compound & space group & functional & remark & ΔE$_{mix}$ vs. Cm BaSr$_3$Mg$_2$As$_4$ and Cm BaSr$_3$Mg$_2$P$_4$ [meV atom⁻¹] \\
\hline
BaSr3Mg2As2P2 & Cm & WC & doubtful: it includes the strain energy of another functional's geometry & -4.876 \\